| Formula | Symmetry | Case | Functional | Remark | Result |
|---|---|---|---|---|---|
| Na2BeB2O5 | C2/c | boron self-interstitial (B_{i}), in the growth environment that most promotes this defect | r²SCAN with HSE06 band edges | further charges may be stable | E_f(q = +3, E_F = E_VBM) -6.72 eV; E_f(q = +1, E_F = E_VBM) -0.27 eV; E_f(q = 0, E_F = E_VBM) 4.36 eV; E_f(q = -1, E_F = E_VBM) 9.31 eV; E_f(q = -2, E_F = E_VBM) 16.36 eV |
| LaV2O6(IO3) | Pbcm | oxygen self-interstitial (O_{i}), in equilibrium with the competing phases the host would decompose into | r²SCAN with HSE06 band edges | - | E_f(q = +1, E_F = E_VBM) -0.05 eV |